First-principles data

Within DFT-r2SCAN, K2 Sc3 Te6 (C2/m, monoclinic) is found to have a ρ of 4.28 g cm⁻³, a decomposition energy ΔEd (compound minus competing phases) of 23 meV atom⁻¹, a cohesion energy of 3.87 eV/atom and a N(EF) of 0.19 per eV per atom.
Within DFT-r2SCAN, Ca3Ti2O7 (Cmc21) is found to have a ρ of 3.82 g cm⁻³, a decomposition energy ΔEd (compound minus competing phases) of 11 meV atom⁻¹ and a cohesion energy of 6.35 eV/atom. When it is measured, the density is 3.75 g/cm³ (annealed at 1200 C).
Within vdW-DF3-opt2, Y2BC (C2/m) is found to have a ρ of 4.52 g cm⁻³, a decomposition energy ΔEd (compound minus competing phases) of 5 meV atom⁻¹ and a N(EF) of 0.45 per eV per atom.
Within HSE06+D3, As1 Bi1 In2 (I-42d, tetragonal) is found to have a ρ of 6.76 g cm⁻³ and a decomposition energy ΔEd (compound minus competing phases) of 54 meV atom⁻¹.
Within DFT-r2SCAN, Co1 Fe6 In1 (P4/mmm, tetragonal) is found to have a ρ of 8.31 g cm⁻³, a decomposition energy ΔEd (compound minus competing phases) of 93 meV atom⁻¹, a cohesion energy of 4.36 eV/atom and a N(EF) of 0.29 per eV per atom.
Within r2SCAN+U, α-copper(II) iodate is found to have a ρ of 5.19 g cm⁻³ and a decomposition energy ΔEd (compound minus competing phases) of -60 meV atom⁻¹. Measurements on it find a density of 5.275 g/cm³ (α, monoclinic).
Within DFT-r2SCAN, Pm16MoSe7O48 (P-1) is found to have a ρ of 6.57 g cm⁻³ and a decomposition energy ΔEd (compound minus competing phases) of 59 meV atom⁻¹.
Within DFT-HSE06, Pb8Ti7NbO24 (Pm-3m) is found to have a ρ of 8.39 g cm⁻³.